Within r²SCAN, CaPdCd2 (space group Pnma) is found to have a 3d-projected local density of states at the Fermi level per eV per calcium atom of 0.50, a 4d-projected local density of states at the Fermi level per eV per palladium atom of 0.15 and a 4d-projected local density of states at the Fermi level per eV per cadmium atom of 0.007. Ta$_4$TiS$_8$ (space group P6$_3$/mmc) was studied in r²SCAN, where its 3d-projected local density of states at the Fermi level per eV per titanium atom equals 1.47, its 5d-projected local density of states at the Fermi level per eV per tantalum atom equals 0.48 and its 3p-projected local density of states at the Fermi level per eV per sulfur atom equals 0.078.